Calculated properties

Crystal & Symmetry & Case & Method & Remark & Result & measured \\
\hline
CdSnO₂ & P4mm & - & vdW-DF-cx & doubtful: it relaxed to a cell whose proportions differ from the given one's by over 8% & elastic constant C11 49.66 GPa; elastic constant C12 80.56 GPa; elastic constant C13 24.46 GPa; elastic constant C33 29.36 GPa; elastic constant C44 -4.18 GPa & - \\
Ag₅FI₄ & I4/mmm & - & GFN1-xTB (tight binding) & - & elastic constant C11 61.65 GPa; elastic constant C12 45.28 GPa; elastic constant C13 32.25 GPa; elastic constant C33 81.79 GPa; elastic constant C44 -2.56 GPa & - \\
Pb & Im-3m & - & PBEsol+D3(BJ) & doubtful: the cell is unstable against strain in DFT & elastic constant C11 41.10 GPa; elastic constant C12 63.16 GPa; elastic constant C44 26.59 GPa & - \\
EuZnTe₂ & R3̄m & - & MACE-MPA-0 (machine-learned potential) & - & elastic constant C11 41.29 GPa; elastic constant C12 46.13 GPa; elastic constant C13 31.21 GPa; elastic constant C33 79.63 GPa; elastic constant C44 4.23 GPa & - \\
Ta₂WN₃ & P6̄ & - & MACE-MPA-0 (machine-learned potential) & - & elastic constant C11 320.0 GPa; elastic constant C12 393.8 GPa; elastic constant C13 230.0 GPa; elastic constant C33 476.3 GPa; elastic constant C44 78.53 GPa & - \\
BAlAsBi & P3m1 & - & PBEsol & doubtful: the cell is unstable against strain in DFT & elastic constant C11 147.3 GPa; elastic constant C12 62.05 GPa; elastic constant C13 34.31 GPa; elastic constant C33 122.0 GPa; elastic constant C44 -19.04 GPa & - \\
CoNiAl₂ & P4mm & - & MACE-MPA-0 (machine-learned potential) & - & elastic constant C11 137.9 GPa; elastic constant C12 158.5 GPa; elastic constant C13 108.0 GPa; elastic constant C33 260.7 GPa; elastic constant C44 104.3 GPa & - \\
TiWAgCu & P4mm & - & PET-OMat-S (machine-learned potential) & - & elastic constant C11 142.9 GPa; elastic constant C12 178.7 GPa; elastic constant C13 112.1 GPa; elastic constant C33 197.6 GPa; elastic constant C44 64.81 GPa & - \\
V₃InN₄ & Pm3̄m & - & PBE & not the ground state; doubtful & elastic constant C11 381.1 GPa; Poisson's ratio (Hill average) 0.282; longitudinal speed of sound in a polycrystal 7.495 km/s & - \\
CrMoN₂ & P4/mmm & - & SevenNet-l3i5 (machine-learned potential) & - & elastic constant C11 362.2 GPa; elastic constant C12 432.9 GPa; elastic constant C13 175.4 GPa; elastic constant C33 536.5 GPa; elastic constant C44 -14.21 GPa & - \\
rock-salt VO & Fm3̄m & - & LDA & doubtful: the cell is unstable against strain in DFT & elastic constant C11 575.6 GPa; elastic constant C12 163.2 GPa; elastic constant C44 -68.31 GPa & - \\
fcc Ag & - & - & PBEsol & doubtful & elastic constant C11 144.5 GPa; Poisson's ratio (Hill average) 0.369; longitudinal speed of sound in a polycrystal 3.929 km/s & C11 124 GPa (A1, single crystal, 298 K, adiabatic), Poisson's ratio 0.367 (isotropic), longitudinal speed of sound 3640 m/s \\
ScPtCdAl & F4̄3m & - & PET-OMat-S (machine-learned potential) & - & elastic constant C11 95.02 GPa; elastic constant C12 107.4 GPa; elastic constant C44 59.11 GPa & - \\
Ni & Im3̄m & - & MEAM (force field) & doubtful: the cell is unstable against strain in DFT & elastic constant C11 91.28 GPa; elastic constant C12 226.8 GPa; elastic constant C44 158.6 GPa & - \\
BiScO₃ & P3m1 & - & PBE & doubtful: the cell is unstable against strain in DFT & elastic constant C11 147.5 GPa; elastic constant C12 145.9 GPa; elastic constant C13 67.42 GPa; elastic constant C33 95.67 GPa; elastic constant C44 48.91 GPa & - \\
fcc Ta & - & - & SevenNet-l3i5 (machine-learned potential) & doubtful: the cell is unstable against strain in DFT & elastic constant C11 181.1 GPa; elastic constant C12 180.2 GPa; elastic constant C44 -14.87 GPa & - \\
VCoSi4 & R-3m & - & SevenNet-l3i5 (machine-learned potential) & - & elastic constant C11 169.9 GPa; elastic constant C12 151.0 GPa; elastic constant C13 114.8 GPa; elastic constant C33 321.8 GPa; elastic constant C44 107.8 GPa & - \\
W2CSi & R-3m & - & PET-OMat-S (machine-learned potential) & - & elastic constant C11 288.8 GPa; elastic constant C12 169.8 GPa; elastic constant C13 221.9 GPa; elastic constant C33 348.4 GPa; elastic constant C44 11.68 GPa & - \\
Cu₂Se & Fm3̄m & on the lattice of Cu2S & PBE+D4 & - & elastic constant C11 181.0 GPa; elastic constant C12 183.1 GPa; elastic constant C44 8.72 GPa & - \\
Rh₃Cu₃Al₂ & R3̄m & - & MACE-MPA-0 (machine-learned potential) & - & elastic constant C11 242.0 GPa; elastic constant C12 159.2 GPa; elastic constant C13 98.46 GPa; elastic constant C33 245.0 GPa; elastic constant C44 17.22 GPa & - \\
LiAuSe & P6₃/mmc & - & PBEsol & doubtful: the cell is unstable against strain in DFT & elastic constant C11 1.48 GPa; elastic constant C12 236.4 GPa; elastic constant C13 19.38 GPa; elastic constant C33 37.94 GPa; elastic constant C44 0.72 GPa & - \\
Li₄Pt₂AgAl & R3̄m & - & MACE-MPA-0 (machine-learned potential) & - & elastic constant C11 124.4 GPa; elastic constant C12 64.07 GPa; elastic constant C13 32.04 GPa; elastic constant C33 130.1 GPa; elastic constant C44 14.62 GPa & - \\
LaZnSb2 & P4/nmm & - & MACE-MPA-0 (machine-learned potential) & doubtful: it relaxed to a cell whose proportions differ from the given one's by over 8% & elastic constant C11 77.49 GPa; elastic constant C12 41.08 GPa; elastic constant C13 30.08 GPa; elastic constant C33 55.33 GPa; elastic constant C44 -24.00 GPa & - \\
CaF2-type NiSi₂ & - & - & GFN1-xTB (tight binding) & - & elastic constant C11 96.72 GPa; elastic constant C12 97.43 GPa; elastic constant C44 18.15 GPa & - \\
L12 Fe₃Au & - & - & PBEsol & - & elastic constant C11 236.1 GPa; elastic constant C12 161.2 GPa; elastic constant C44 113.3 GPa; Poisson's ratio (Hill average) 0.327; longitudinal speed of sound in a polycrystal 4.880 km/s; transverse speed of sound in a polycrystal 2.474 km/s & - \\
NbMoCu₆ & P6̄m2 & - & PET-MAD-S 1.6 (machine-learned potential) & - & elastic constant C11 181.6 GPa; elastic constant C12 211.5 GPa; elastic constant C13 119.9 GPa; elastic constant C33 308.4 GPa; elastic constant C44 65.67 GPa & - \\
PbZnSSe & R3m & - & SevenNet-l3i5 (machine-learned potential) & doubtful: it relaxed to a cell whose proportions differ from the given one's by over 8% & elastic constant C11 19.67 GPa; elastic constant C12 75.34 GPa; elastic constant C13 4.42 GPa; elastic constant C33 19.02 GPa; elastic constant C44 -19.02 GPa & - \\
Mg₂GeSiO₆ & R3 & R3 order with 12% unlike pairs & rigid-ion Morse (force field) & - & elastic constant C11 -175.0 GPa; elastic constant C12 633.9 GPa; elastic constant C13 68.99 GPa; elastic constant C33 258.1 GPa; elastic constant C44 -244.8 GPa; highest zone-centre vibration of the computed cell 924.6 cm⁻¹ & - \\
Co₃AgCuIn & P3m1 & - & MACE-MPA-0 (machine-learned potential) & - & elastic constant C11 237.1 GPa; elastic constant C12 102.5 GPa; elastic constant C13 67.30 GPa; elastic constant C33 251.4 GPa; elastic constant C44 20.53 GPa & - \\
AuSbO₂ & P4mm & - & SevenNet-l3i5 (machine-learned potential) & doubtful: the cell is unstable against strain in DFT & elastic constant C11 65.16 GPa; elastic constant C12 76.97 GPa; elastic constant C13 36.12 GPa; elastic constant C33 104.3 GPa; elastic constant C44 -45.45 GPa & - \\
ScLuS₃ & R3̄c & - & MACE-MPA-0 (machine-learned potential) & - & elastic constant C11 -325.3 GPa; elastic constant C12 524.6 GPa; elastic constant C13 39.37 GPa; elastic constant C33 62.51 GPa; elastic constant C44 -9.26 GPa & - \\
NaPt₃Al & P6/mmm & - & SevenNet-0 (machine-learned potential) & - & elastic constant C11 219.5 GPa; elastic constant C12 104.1 GPa; elastic constant C13 82.49 GPa; elastic constant C33 235.3 GPa; elastic constant C44 -1.59 GPa & - \\